* Ru atom occupying an Hf site in amorphous Hf41Si11N48, sample mean, one value per site: PBEsol on r2SCAN geometries (remark: not checked against measurements; a learned potential made the glass; some hops differ from the host atom's; some hops don't start from their lowest state; sites were chosen for an easy hop of the host's atom) dopant–vacancy pair binding energy, adjacent Hf vacancy, positive if attractive -0.52 eV
* Rh on Hf's site in amorphous Hf41Si11N48, mean over sites: r²SCAN (remark: not checked against measurements; a learned potential made the glass; some hops differ from the host atom's; some hops don't start from their lowest state; sites were chosen for an easy hop of the host's atom) dopant–vacancy pair binding energy, adjacent Hf vacancy, positive if attractive -0.98 eV, activation energy of the vacancy hop relative to that of Hf itself (difference in barriers minus vacancy binding) 0.05 eV